Calculated properties

crystal & case & functional & remark & result \\
\hline
amorphous HfO$_2$ with 6.7 OH per 100 Å² of surface & reaction [C2H3O2]* + HfCp(OMe)3 → OMe* + [C2H3O2]Hf(C5H5)(OMe)2* (HfCp(OMe)3 = (cyclopentadienyl)trimethoxohafnium) at a full inhibitor layer of acetic acid (bound by AcOH + OH* → C2H3O2* + H2O; 6.7 per nm²), less one molecule per cell,, 1.19 nm² cell & r²SCAN+rVV10 & not checked against measurements; one patch of a glass that a learned potential made & reaction energy from the separated reactants to the adsorbed products -1.52 eV \\
clean TiN(100) surface & reaction MoCl5 → MoCl4* + Cl* at a full inhibitor layer of iodoethane (bound by EtI → C2H5* + I*; 1.7 per nm²), 1.78 nm² cell & r²SCAN+rVV10 & not checked against measurements; its electronic state is in doubt; the inhibitors move aside, over an unknown barrier & transition-state energy relative to the separated reactants -4.48 eV; activation energy from the adsorbed state 0.98 eV; ΔE$_{TS}$ = E$_{TS}$(with inhibitor) − E$_{TS}$(without inhibitor), best site on each surface 1.15 eV; reaction energy from the separated reactants to the adsorbed products -5.31 eV \\
W(110) (clean surface) & reaction Mo(C6H6)2 → C12H11Mo* + H* (by C-H scission) at a full inhibitor layer of butanethiol (bound by BuSH → C4H9S* + ½ H2; 6.1 per nm²), 1.48 nm² cell & r²SCAN+rVV10 & not checked against measurements; from a constrained structure, not a true saddle; the inhibitors move aside, over an unknown barrier & activation energy from the adsorbed state 6.62 eV \\